DFT results

Within DD-PBE0, substitutional Cl on the O site in amorphous Ga-Zn-O (Ga:Zn = 1:5) (remark: a learned potential made the glass; not checked against measurements) is found to have a standard deviation over sites of the Fermi level, counted upwards from the conduction band minimum, at which the ion takes two electrons and parts into a neutral O vacancy and a distant ion (charge +1) of 0.34 eV.